Computed values

[DFT (r2SCAN)] CaNi2RuGa4 (R-3m, no. 166): distance between the nearest nickel and gallium atoms = 2.45 Å, distance between the nearest ruthenium and gallium atoms = 2.54 Å, distance between the nearest calcium and gallium atoms = 3.07 Å